Calculated properties

Formula  Space group  Case  Method  Remark  Result
GeSb2Te4  -  two-dimensional (2D) nanosheet, cell parameters taken from SnSb2Te4  HSE03  -  EA 4.28 eV
BaTi2Cr2O9  Pmmn, no. 59  -  PBE+U  -  cell volume per atom 12.4 Å^3/atom
Pt5Co4Pd  P4/m, no. 83  -  MACE-MPA-0 (machine-learned potential)  without LO-TO splitting  highest phonon wavenumber at q = 0 (without LO–TO splitting) 212 cm-1
Sb16Te3  R-3m, no. 166  +2% equibiaxial strain in (0001)  PBE+D3(BJ)  -  mean density of states in a window of roughly ±0.4 eV centred on EF 0.228 states/eV per atom; energy difference ΔE with respect to the unstrained lattice 6.514 meV atom⁻¹; mean in-plane stress (negative in compression) 1.711 GPa
Bi4PO4I  C2/m, no. 12  -  r2SCAN  doubtful: it includes the strain energy of another functional's geometry  formation energy per atom -0.93 eV/atom
fluorite-type PtAl2  Fm-3m, no. 225  -2% equibiaxial strain in (001)  PBE  without LO-TO splitting  highest phonon wavenumber at q = 0 (without LO–TO splitting) 306 cm-1
ordered Hf0.5Ti0.5O2  C2/m, no. 12  -0.8% equibiaxial strain in (001)  PBEsol  -  energy difference ΔE with respect to the unstrained lattice 1.605 meV atom⁻¹; mean in-plane stress (negative in compression) -2.318 GPa
Mg3ZnS4  Pm-3m  -  PBEsol+D3(BJ)  -  compression modulus 88 GPa